DFT results

Formula & Functional & Remark & Adsorption energy (negative values indicate binding) [eV] & Reaction energy of formation from gaseous CH$_4$, H$_2$O, NH$_3$ and H$_2$ [eV] \\
\hline
CH$_3$N(CH$_3$)CH$_2$C(CH$_3$)O on the Al-terminated (100) surface of NiAl & rev-vdW-DF2 & this method missed its lab check & -3.38 & 2.05 \\